Computed values

Crystal & Space group & Functional & Relative mass loss Δm/m_0 for the first I removal step [%] \\
\hline
Cs6PtSeI2 & No. 11 & r2SCAN+rVV10 & 19.2 \\